According to SCAN, HfNbF6 (space group Fm-3m) (remark: doubtful: a missing or small moment may come from starting with too little spin, or none) has a density of states within about 0.2 eV of the Fermi level of 1.327 states/eV per atom. According to PBEsol, CsHSe3 (space group P21) has a lowest optical phonon at the zone centre (negative if imaginary) of 17.19 cm⁻¹, a mean electronic relative permittivity of 5.154 and a long-wavelength refractive index (mean over directions) of 2.270. According to BEEF-vdW, ZnAg₂SiS₂TeSe (space group Cm) has a shear modulus (Hill average) of 15.19 GPa, a Young's modulus (Hill average) of 40.83 GPa, a highest zone-centre vibration of the computed cell of 432.4 cm⁻¹, a Poisson's ratio (Hill average) of 0.344, a longitudinal speed of sound in a polycrystal of 3.642 km/s and a transverse speed of sound in a polycrystal of 1.775 km/s. According to PET-OMat-S (machine-learned potential), AlZnPSe (space group R3m) has a volume of 22.0 Å³/atom.